DFT results

Formula	Symmetry	Case	Method	Remark	Result	lab value
HfSnSe4	P4/mmm	-	LDA	-	near-Fermi-level density of states (DOS, window half-width ≈ 0.2 eV) 0.598 states/eV per atom	-
CaF2-type AuIn2	-	-	LDA	-	near-Fermi-level density of states (DOS, window half-width ≈ 0.2 eV) 0.334 states/eV per atom; mean Fermi speed 11.77 10⁵ m/s; Hill shear modulus 21.60 GPa; E_VRH 59.72 GPa; elastic constant C11 108.5 GPa; elastic constant C12 73.07 GPa	-
infinite-layer CaCuO2	-	-	LDA	-	near-Fermi-level density of states (DOS, window half-width ≈ 0.2 eV) 0.184 states/eV per atom; mean Fermi speed 6.503 10⁵ m/s	-
BaAs2	P6/mmm	on the lattice of BaSi2	r2SCAN+D3(BJ)	-	near-Fermi-level density of states (DOS, window half-width ≈ 0.2 eV) 0.306 states/eV per atom	-
trichromium silicide	#223	at 4 GPa	SCAN	-	near-Fermi-level density of states (DOS, window half-width ≈ 0.2 eV) 0.624 states/eV per atom	-
Ag4CuAl5	#187	at 3 GPa	AM05	-	near-Fermi-level density of states (DOS, window half-width ≈ 0.2 eV) 0.245 states/eV per atom	-
TaMoSe4	#8	-	LDA	-	near-Fermi-level density of states (DOS, window half-width ≈ 0.2 eV) 0.537 states/eV per atom	-
PtNi3	#47	+2.4% uniaxial strain along [010], other dimensions held	LDA	-	near-Fermi-level density of states (DOS, window half-width ≈ 0.2 eV) 1.710 states/eV per atom; spin polarisation in the vicinity of the Fermi level -65.48 %; maximum site-projected spin moment 0.675 μB	-
Pb2HfSnSe6	#123	at 2.5 GPa	PBE	-	near-Fermi-level density of states (DOS, window half-width ≈ 0.2 eV) 0.445 states/eV per atom	-
ordered Sn0.375Ge0.375Si0.25	#156	-	PBE	doubtful	near-Fermi-level density of states (DOS, window half-width ≈ 0.2 eV) 0.056 states/eV per atom	-
TiSnTaS6	-	nanosheet	optB88-vdW	-	near-Fermi-level density of states (DOS, window half-width ≈ 0.2 eV) 0.200 states/eV per atom	-
ReSTe	-	nanosheet	vdW-DF-cx	-	near-Fermi-level density of states (DOS, window half-width ≈ 0.2 eV) 0.797 states/eV per atom; average in-plane Young's modulus of the sheet 90.57 N/m	-
NaAs	#123	-	PBE	-	near-Fermi-level density of states (DOS, window half-width ≈ 0.2 eV) 0.357 states/eV per atom	-
ordered W0.25Mo0.75N	#164	-	PBEsol	-	near-Fermi-level density of states (DOS, window half-width ≈ 0.2 eV) 0.432 states/eV per atom	-
Ni3Zn3GaSb	#38	-	LDA	-	near-Fermi-level density of states (DOS, window half-width ≈ 0.2 eV) 0.407 states/eV per atom	-
WNbC	#160	on the lattice of WMoC	WC	-	near-Fermi-level density of states (DOS, window half-width ≈ 0.2 eV) 0.574 states/eV per atom; mean Fermi speed 5.489 10⁵ m/s	-
Ag3Sn	Pm-3m	-	rSCAN	-	near-Fermi-level density of states (DOS, window half-width ≈ 0.2 eV) 0.277 states/eV per atom; mean Fermi speed 12.36 10⁵ m/s	-
Hf2Si3C4Ge	#160	+3% biaxial strain in the (0001) plane	LDA	-	near-Fermi-level density of states (DOS, window half-width ≈ 0.2 eV) 0.166 states/eV per atom	-
NbWTe4	P-6m2	+3% uniaxial strain along [1-100], other dimensions held	rev-vdW-DF2	-	near-Fermi-level density of states (DOS, window half-width ≈ 0.2 eV) 0.566 states/eV per atom; strain energy per atom 7.625 meV atom⁻¹; uniaxial stress (+ tensile, − compressive) 3.205 GPa	-
Sb3Al2N2P3	#160	at 2.5 GPa	PBE	-	near-Fermi-level density of states (DOS, window half-width ≈ 0.2 eV) 0.284 states/eV per atom	-
Fe2CoNi	#10	-	AM05	-	near-Fermi-level density of states (DOS, window half-width ≈ 0.2 eV) 1.013 states/eV per atom; spin polarisation in the vicinity of the Fermi level -67.99 %; maximum site-projected spin moment 2.609 μB	-
CdZnTe2	R-3m	-	PBE	-	near-Fermi-level density of states (DOS, window half-width ≈ 0.2 eV) 0.452 states/eV per atom; mean Fermi speed 5.780 10⁵ m/s	-
W2Mo5	#12	-	r2SCAN	-	near-Fermi-level density of states (DOS, window half-width ≈ 0.2 eV) 0.527 states/eV per atom	-
Pb3Si5	#8	-	PBE	-	near-Fermi-level density of states (DOS, window half-width ≈ 0.2 eV) 0.329 states/eV per atom	-
GeCSi6	#6	-1.5% biaxial strain in the (001) plane	GFN1-xTB (tight binding)	-	near-Fermi-level density of states (DOS, window half-width ≈ 0.2 eV) 0.113 states/eV per atom; strain energy per atom 5.249 meV atom⁻¹; half-trace of the in-plane stress tensor (compression negative) -2.845 GPa	-
Fe2RhPd3Ni2	#47	-	LDA	-	near-Fermi-level density of states (DOS, window half-width ≈ 0.2 eV) 0.957 states/eV per atom; spin polarisation in the vicinity of the Fermi level -36.38 %; maximum site-projected spin moment 2.948 μB	-
TaWCSi	R3m	on the lattice of TaNbCSi	PBE	-	near-Fermi-level density of states (DOS, window half-width ≈ 0.2 eV) 0.740 states/eV per atom; mean Fermi speed 3.997 10⁵ m/s	-
TaVN2	#25	-3% uniaxial strain along [100], other dimensions held	PBE	-	near-Fermi-level density of states (DOS, window half-width ≈ 0.2 eV) 0.113 states/eV per atom; strain energy per atom 24.30 meV atom⁻¹; uniaxial stress (+ tensile, − compressive) -27.04 GPa	-
Fe5Co3Ni2	#65	+2% biaxial strain in the (001) plane	PW91	-	near-Fermi-level density of states (DOS, window half-width ≈ 0.2 eV) 1.012 states/eV per atom; spin polarisation in the vicinity of the Fermi level -54.63 %; maximum site-projected spin moment 2.618 μB	-
NiAs-type chromium monotelluride	-	+1.2% biaxial strain in the (11-20) plane	LDA	-	near-Fermi-level density of states (DOS, window half-width ≈ 0.2 eV) 0.649 states/eV per atom; spin polarisation in the vicinity of the Fermi level 36.89 %; maximum site-projected spin moment 3.788 μB; strain energy per atom 1.315 meV atom⁻¹; half-trace of the in-plane stress tensor (compression negative) 1.058 GPa	unstrained CrTe (NiAs type, P63/mmc): ordered moment 2.45 μB (for Cr)
BaCaVO4	#107	-	LDA	-	near-Fermi-level density of states (DOS, window half-width ≈ 0.2 eV) 0.392 states/eV per atom; spin polarisation in the vicinity of the Fermi level 71.50 %; maximum site-projected spin moment 0.575 μB	-
NbTi3Si2Ge2	Pmmm	-	PBE	-	near-Fermi-level density of states (DOS, window half-width ≈ 0.2 eV) 0.625 states/eV per atom; Hill shear modulus 50.99 GPa; E_VRH 135.2 GPa	-